DFT results

Task: estimate the r²SCAN ΔSCF on r²SCAN+rVV10 geometries result for a Se atom (bonded to 2 H, and to Ir of the surface) of intact adsorbed H2Se on Ir(111), with a quarter layer of O in fcc hollows (2×2) (coverage 0.98 per nm²) (remark: not checked against measurements).
Answer: shift in Se 3d5/2 core ionisation energy (binding energy plus adsorbate-free surface work function) relative to selenium attached to 2 H in H₂Se gas -0.69 eV, initial-state (IS) shift of the Se 3d5/2 core-electron binding energy from that of Se attached to 2 H in gaseous H₂Se, corrected by adding the adsorbate-free surface's work function 2.54 eV and screening contribution to the Se 3d5/2 binding energy shift with respect to Se bound to 2 H in gaseous H₂Se, with the work function of the adsorbate-free surface added -3.23 eV

Task: estimate the PBEsol ΔSCF on r²SCAN+rVV10 geometries result for a Se atom (bonded to 3 Rh of the surface) of reacted H2Se (split into Se (on Rh) and 2 × H (on Rh)) on clean Rh(111) (coverage 1.01 per nm²) (remark: not checked against measurements; other products may be lower).
Answer: shift in Se 3d5/2 core ionisation energy (binding energy plus adsorbate-free surface work function) relative to selenium attached to 2 H in H₂Se gas -2.95 eV

Q: What does PBEsol ΔSCF on r²SCAN+rVV10 geometries give for a Se atom (bonded to 2 H, and to Co of the surface) of intact adsorbed H2Se on clean CoSi₂(111) with the surface stacking sequence Si/Co/Si (coverage 0.91 per nm²) (remark: not checked against measurements; at best metastable, as a reacted form is lower)?
A: The shift in Se 3d5/2 core ionisation energy (binding energy plus adsorbate-free surface work function) relative to selenium attached to 2 H in H₂Se gas is -1.17 eV.

Q: What does PBEsol ΔSCF on r²SCAN+rVV10 geometries give for a Se atom (in HSe; bonded to H, and to 3 Ru of the surface) of reacted H2Se (split into HSe (on Ru) and H (on Ru)) on O(2×2)/Ru(0001) surface with hcp-site O at 1/4 ML coverage (coverage 0.99 per nm²) (remark: not checked against measurements; other products may be lower)?
A: The shift in Se 3d5/2 core ionisation energy (binding energy plus adsorbate-free surface work function) relative to selenium attached to 2 H in H₂Se gas is -2.42 eV.

Task: estimate the RPBE ΔSCF on r²SCAN+rVV10 geometries result for a Se atom (bonded to 2 Si) of gaseous bis(trimethylsilyl)selenium (Se(SiMe3)2) (isolated molecule) (remark: its lab check passed, but lacked some of these elements).
Answer: Se 3d5/2 BE shift from Se with 2 bonded H neighbors in H₂Se vapor -2.60 eV

Q: What does PBEsol ΔSCF on r²SCAN+rVV10 geometries give for a Se atom (bonded to 2 C) of gaseous diethylselenium (SeEt2) (isolated molecule) (remark: its lab check passed, but lacked some of these elements)?
A: The Se 3d5/2 BE shift from Se with 2 bonded H neighbors in H₂Se vapor is -1.62 eV.